LDA predicts that BaPdO3 [#12] (remark: doubtful) has an electron effective mass of 1.01 electron masses.
r2SCAN predicts that Zn2Cd2SeTe3 [Amm2] has an electron effective mass of 0.11 electron masses.
AM05+U gives zinc silicate [#121] an electron effective mass of 0.38 electron masses.
rVV10 gives AlClIBr [#1] an electron effective mass of 0.91 electron masses.